r2SCAN+rVV10 predicts that KCd4P3 (R-3m, #166) has a magnetic moment per atom of 0.0 Bohr magnetons per atom.
r²SCAN predicts that the (103) surface plane of SrNi2Si2 (I4/mmm, #139) (NSP calculation) has a surface energy of 1.0 J m⁻².
r2SCAN+U predicts that CuCrO4 (Cmcm, #63) has a largest local moment of 0.68 Bohr magnetons, a magnetization of 0.00 T and a lowest energy among non-FM spin configurations, referenced to FM of -6 meV per magnetic atom.
r²SCAN gives the (10-10) surface plane of Ba4IrPt3 (P-3m1, #164) a surface energy of 0.6 J m⁻².
r2SCAN+rVV10 gives the (102) surface plane of BaZnBiSb (I4/mmm, #139) a surface energy of 0.6 J m⁻².
r2SCAN+rVV10 gives Sc3Te4Cl (C2/m, #12) a heat of formation of -1.6 eV per atom.
PBE gives the (110) surface plane of Rb3Au7 (Cmmm, #65) a surface energy of 0.3 J m⁻².
r2SCAN+rVV10 gives LiRe2Al2 (I4/mmm) a calculated band gap of 0.0 eV.